Calculations on adsorption system of RuO4 on hydroxylated HfO2(001) (monoclinic phase), 7.6 bridging OH nm^-2 (molecularly adsorbed at 0.95 per nm²) with r2SCAN+rVV10 yield a shortest bond from adsorbate O to surface Hf of 2.38 Å, a d_min(H···O) for O-H···O hydrogen bonds donated by the surface of 1.85 Å and a largest Δr(Ru–O) upon adsorption of 0.041 Å.